1. GaAl2As3 [Cc]: r2SCAN with HSE06 band edges p-type pinning level above the valence band edge -0.45 eV, n-type doping limit (E_CBM − EF) -0.15 eV
2. wurtzite MgTe: r2SCAN+rVV10 with HSE06 band edges p-type pinning level above the valence band edge 0.22 eV, n-type doping limit (E_CBM − EF) 0.03 eV
3. BiTa7O19 [P-6c2]: r2SCAN with HSE06 band edges (remark: only lower bounds) p-type pinning level above the valence band edge 1.61 eV
4. arsenopyrite-type RhSb2: r2SCAN with HSE06 band edges (remark: only lower bounds) p-type pinning level above the valence band edge -0.78 eV, n-type doping limit (E_CBM − EF) -1.24 eV
5. Sr6ScAl(BO3)6 [R-3]: r2SCAN with HSE06 band edges (remark: only lower bounds) p-type pinning level above the valence band edge 1.00 eV, n-type doping limit (E_CBM − EF) 1.68 eV
6. HfI4 [C2/c]: r2SCAN+rVV10 with HSE06 band edges (remark: only lower bounds) p-type pinning level above the valence band edge -0.32 eV, n-type doping limit (E_CBM − EF) -0.78 eV
7. PtTeSe4 [C2/m]: r2SCAN+rVV10 with HSE06 band edges p-type pinning level above the valence band edge -0.36 eV
8. CaPt3O6 [Cmmm]: r2SCAN with HSE06 band edges p-type pinning level above the valence band edge -1.14 eV, n-type doping limit (E_CBM − EF) -0.05 eV
9. NaGaO2 [Pna21]: r2SCAN with HSE06 band edges (remark: only lower bounds) p-type pinning level above the valence band edge 1.08 eV, n-type doping limit (E_CBM − EF) -1.04 eV
10. CaSi(BO3)2 [R-3]: r2SCAN with HSE06 band edges (remark: only lower bounds) p-type pinning level above the valence band edge 1.40 eV, n-type doping limit (E_CBM − EF) 1.79 eV
11. Zr2Pt2GaSb [I-42d]: r2SCAN with HSE06 band edges p-type pinning level above the valence band edge 0.30 eV, n-type doping limit (E_CBM − EF) 0.02 eV
12. CdSiSb2 [I-42d]: r2SCAN+rVV10 with HSE06 band edges p-type pinning level above the valence band edge -0.14 eV, n-type doping limit (E_CBM − EF) 0.28 eV
13. chalcopyrite BeSnAs2: r2SCAN with HSE06 band edges p-type pinning level above the valence band edge -0.39 eV, n-type doping limit (E_CBM − EF) 0.06 eV
14. Hf3ZrO8 [I-42m]: r2SCAN with HSE06 band edges p-type pinning level above the valence band edge 1.88 eV
15. Sb4O4(SO4)(OH)2 [Pca21]: r2SCAN with HSE06 band edges p-type pinning level above the valence band edge 1.39 eV, n-type doping limit (E_CBM − EF) 2.24 eV
16. SrBi6O4(PO4)4 [P-1]: r2SCAN with HSE06 band edges p-type pinning level above the valence band edge 1.86 eV, n-type doping limit (E_CBM − EF) 1.45 eV
17. Cu2S [P4_32_12]: r2SCAN with HSE06 band edges p-type pinning level above the valence band edge -0.18 eV, n-type doping limit (E_CBM − EF) 0.62 eV
18. Y2O2(O2) [C2/m]: r2SCAN with HSE06 band edges (remark: only lower bounds) p-type pinning level above the valence band edge 0.18 eV, n-type doping limit (E_CBM − EF) 3.02 eV
19. In3AlAs4 [P-43m]: r2SCAN+rVV10 with HSE06 band edges p-type pinning level above the valence band edge -0.38 eV, n-type doping limit (E_CBM − EF) -0.76 eV
20. tetragonal ZnP2: r2SCAN with HSE06 band edges (remark: only lower bounds) p-type pinning level above the valence band edge -0.30 eV, n-type doping limit (E_CBM − EF) -0.34 eV
21. BaLa2PtO5 [P4/mbm]: r2SCAN with HSE06 band edges (remark: only lower bounds) p-type pinning level above the valence band edge 0.10 eV, n-type doping limit (E_CBM − EF) 1.72 eV
22. HgCd2Se3 [Cc]: r2SCAN+rVV10 with HSE06 band edges p-type pinning level above the valence band edge -0.13 eV, n-type doping limit (E_CBM − EF) -0.64 eV
23. MgCd2ZnSe4 [I-4]: r2SCAN+rVV10 with HSE06 band edges p-type pinning level above the valence band edge 0.01 eV, n-type doping limit (E_CBM − EF) -0.45 eV
24. Ag2CdSnSe3S [Cm]: r2SCAN+rVV10 with HSE06 band edges p-type pinning level above the valence band edge 0.24 eV, n-type doping limit (E_CBM − EF) -0.01 eV